First-principles data

* cubic dirubidium sulfide, uniaxial strain ∥ [001]: +2.25%, transverse dimensions constant: HSE06@PBE calculated smallest direct gap 3.201 eV
* zinc-blende ZnS, uniaxial strain ∥ [001]: +1.5%: TASK calculated smallest direct gap 3.847 eV [expt.: unstrained ZnS (β, F-43m): band gap = 3.54 eV (300 K)]
* Cd1 Li1 P1 S4 (I4̄), in the LiZnPS₄ lattice: PBE0 calculated smallest direct gap 4.902 eV
* alpha-rhombohedral elemental boron: GW (G0W0 from PBE) calculated smallest direct gap 2.252 eV [expt.: B (amorphous): smallest direct gap = 2.08 eV (298 K, onset of direct absorption, tentative assignment, 0.37 um film, optical absorption)]